We ran DFT (PBEsol) on a sheet of Sn3GeS8 (+3% uniaxial strain along a shortest lattice vector, other dimensions held) and found that its conduction-band effective mass is 0.41 m_0.
We ran DFT (PBE) on Sn$_2$PbCaO$_6$ in No. 38 and found that its conduction-band effective mass is 0.25 m_0.
When SiO2 (amorphous) is measured, the electron mass is 0.5 m_e (film, tunnelling effective mass, thermally grown thin oxide, Fowler-Nordheim tunnelling). When silica (SiO$_2$) in No. 5 is calculated with DFT (PBEsol), the conduction-band effective mass is 0.59 m_0.
We ran GFN1-xTB (tight binding) on W2Mo2S5Se3 in Cm (+2.25% shear strain between [001] and [010]) and found that its conduction-band effective mass is 0.87 m_0.
We ran DFT (PBEsol) on germania (GeO$_2$) in No. 20 (-1% (001) biaxial strain) and found that its conduction-band effective mass is 0.48 m_0.
We ran DFT (PBE) on In$_3$AlO$_6$ in No. 6 and found that its conduction-band effective mass is 0.16 m_0.
When PbSnTl$_2$I$_6$ in No. 123 is calculated with DFT (PBEsol), the conduction-band effective mass is 0.09 m_0.
We ran DFT (PBEsol) on germanium diselenide (GeSe$_2$) in No. 122 (remark: doubtful) and found that its conduction-band effective mass is 0.53 m_0.
When HfZn$_2$GeO$_6$ in No. 146 (P = 4 GPa) is calculated with r2SCAN meta-GGA, the conduction-band effective mass is 0.33 m_0.
We ran PBE+D3 on caesium oxide (Cs$_2$O) in No. 166 (sheared by +3% between the [0001] and [1-100] axes) (remark: doubtful: it relaxed to a cell whose proportions differ from the given one's by over 8%) and found that its conduction-band effective mass is 0.34 m_0.
We ran DFT-LDA on a 2D slab of Bi$_2$Te$_2$Se (isotropic in-plane strain of +2%) and found that its conduction-band effective mass is 0.09 m_0.
We ran r2SCAN+rVV10 on AlBN$_2$ in No. 25 (P = 3 GPa) and found that its conduction-band effective mass is 0.48 m_0.
We ran DFT (PBE) on B$_2$Te$_5$ in No. 87 and found that its conduction-band effective mass is 0.36 m_0.
We ran DFT (PBE) on Ta$_2$ScYO$_8$ in No. 5 (sheared by +6.75% between the [100] and [010] axes) (remark: doubtful) and found that its conduction-band effective mass is 1.55 m_0.
When VTaO$_5$ in No. 10 (+1% (001) biaxial strain) is calculated with DFT (PBE) (remark: doubtful), the conduction-band effective mass is 1.45 m_0.
When BaSrHfTiO6 in P4/nmm (-1.5% biaxial strain in the (001) plane) is calculated with r2SCAN meta-GGA (remark: doubtful), the conduction-band effective mass is 0.70 m_0.